- Cs₄IrO₄ (space group C2/m): r²SCAN volume 24.8 Å^3/atom
- YNbIr₂Sb₂ (space group Pmn2₁): r²SCAN B0 142 GPa
- CaAg6In6 (space group Immm): r²SCAN energy width ΔE of the hyperbolic window 0.00 eV, mean imaginary part of the interband dielectric function from 800 to 2500 nm 59
- Pd7InSb2P2 (space group I4/mmm): r²SCAN bare intraband plasma frequency ħω_p 4.40 eV, smallest principal value of unscreened ħω_p 2.44 eV, lowest plasmon energy ħω_pl 14.18 eV, plasmonic quality factor −ε1/ε2 at 633 nm 0.59, solar absorptance of an opaque sample 33 %, fraction of daylight transmitted by a 10-nm-thick film 21 %
- Ba3Sc4O9 (space group R-3m): r2SCAN shifted to the HSE06 gap direct absorption edge (α = 1 μm⁻¹) 5.28 eV, calculated blueshift of the absorption onset from the bandgap 0.33 eV, direct absorption edge (α = 10 μm⁻¹) 5.55 eV, α_direct at λ = 589 nm 0.00 per μm, theoretical maximum power conversion efficiency of a 0.5 μm thick solar cell from direct absorption 0.0 %
- ZrW₄Mo₅ (space group P4/mmm): r²SCAN volume 16.3 Å^3/atom
- V₅Fe₄Ru (space group P4/mmm): r²SCAN reflectance dip wavelength 540 nm, reflectance at the dip 50 %
- Ag₂ScO₄ (space group C2/c): r2SCAN shifted to the HSE06 gap index of refraction at 589 nm for light polarized 64° from the c-axis 1.16, refractive index at 589 nm for light polarized along b 2.41, refractive index n at 21° from [100] (λ = 589 nm) 3.12